With DFT-PBEsol, we obtain for Zn₂SSe(112̄0) (space group R3m, #160) (3.9 Å slab) a mean distance to the closest neighbouring atom of 2.277 angstrom, an extent of the slab's atomic coordinates along the surface normal of 2.495 angstrom and a smallest interatomic separation of 2.240 angstrom.